Simulation summary

At the r²SCAN+rVV10 level, tetragonal TlHgInTe₄ [#82] shows a net moment of 0.00 μB per atom. According to DFT (r2SCAN), FrIF [I4/mmm] has a net moment of 0.00 μB per atom. According to DFT (r2SCAN), hexagonal ThPtGe [#186] has a net moment of 0.00 μB per atom. According to DFT (r2SCAN), cubic Mn₂NbSn [#225] has a net moment of 1.37 μB per atom. At the DFT (PBE) level, Lu3GaO6 [Cmc21] shows a net moment of 0.00 μB per atom. At the HSEsol level, LiBiSe2 [P-3m1] shows a net moment of 0.00 μB per atom. According to DFT (r2SCAN), LaPdGe3 [I4mm] has a net moment of 0.00 μB per atom. According to DFT (r2SCAN), tetragonal KNaBe₂H₆ [#139] has a net moment of 0.00 μB per atom.